DFT results

[r²SCAN] RuOsIr₄Zn₂Ga₄Ge₄ [Pnn2]: formation enthalpy = -0.33 eV atom⁻¹
[G0W0@r²SCAN] Si₄B₃O₁₁N [P6̄]: calculated Eg^dir (G0W0+SOC) = 7.37 eV, calculated Eg,dir − Eg (G0W0+SOC) = 0.00 eV
[Boltzmann equation in r²SCAN] Mg₆GeO₈ [Fm3̄m], temperature: 300: average κL (r2SCAN, 300 K) = 14.9 W/(m·K), r2SCAN BTE phonon thermal conductivity κph in the direction of poorest heat conduction at 300 K = 14.93 W/(m·K), anisotropy factor κ_lat(max)/κ_lat(min) at T = 300 K from the BTE with the r2SCAN meta-GGA = 1.00, mean fractional phonon linewidth at T = 300 K from r²SCAN Boltzmann transport calculations = 1.11 %, fraction of the phonon thermal conductivity carried by interband tunneling at 300 K (r2SCAN BTE) = 4.14 %
[r²SCAN+rVV10] LiCrO₂ [Pnma], temperature: 300, grain: 20: 4ph scattering rate Γ_4ph normalised by the total rate for heat-carrying modes at 300 K (BTE with r2SCAN force constants) = 7.5 %, Λ at κ_cum/κL = 0.5 (r2SCAN phonon BTE, 300 K) = 28.1 nm
[r²SCAN] CdPt3O6 [Cmmm]: calculated energy gap = 0.43 eV
[HSE06] rhombohedral Pb₂ScNbO₆ [R3]: cell volume per atom = 13.7 A^3/atom
[r²SCAN+rVV10] Pb₁₂Bi₂Se₁₅ [Cmcm]: formation enthalpy = -0.62 eV atom⁻¹
[r²SCAN] La2HfO2N2 [Pbam]: calculated energy gap = 1.01 eV
[DD-r²SCANH with spin-orbit coupling] Cs5SnP3 [C2/m]: excess of the smallest direct bandgap over the fundamental bandgap at the DD-r2SCANH level = 0.00 eV
[r²SCAN+U] MgBeTi₂V₂O₈ [Cmc2₁]: cell volume per atom = 10.3 A^3/atom
[r²SCAN] Sc₃Hf₄N₈ [C2/m]: r2SCAN plasma frequency = 3.91 eV, line resistivity at 8 nm linewidth and 300 K (square cross-section, r2SCAN) = 38.1 μΩ cm, phonon-limited resistivity at 77 K from the Ziman formula (r2SCAN) = 1.74 μΩ cm, electron mean free time in the Drude model at 300 K = 14.8 fs, temperature coefficient of the phonon-limited resistivity at 300 K in r2SCAN = 0.475 % per K, maximum-to-minimum directional resistivity ratio from the r²SCAN functional = 1.05
[r²SCAN] Mg₂Ta₃In₃Bi₇ [P4/nmm]: calculated energy gap = 0.00 eV
[r²SCAN] CoCuAl₃ [C2/m]: cell volume per atom = 13.9 A^3/atom
[r²SCAN+U] Pb₂TiO₄ [P4₂/mbc]: formation enthalpy = -2.19 eV atom⁻¹
[Boltzmann equation in r²SCAN+U] WBO₃ [P6₃/m] (remark: without scattering by spins): lattice thermal conductivity anisotropy κ_max/κ_min at 300 K (r2SCAN+U, BTE) = 1.72, minimum over directions of the lattice thermal conductivity κl at 300 K from Boltzmann transport using r2SCAN with a Hubbard U correction = 15.51 W/(m·K), Tr(κph)/3 at 300 K from the phonon Boltzmann equation at the r2SCAN+U level = 19.23 W/(m·K), average κ_lat (r2SCAN+U, 300 K, grain size 20 nm) = 5.4 W/(m·K)
[r²SCAN+rVV10] Na₃C₄S(0001) surface [P3m1]: surface energy per unit area = 0.16 J/m2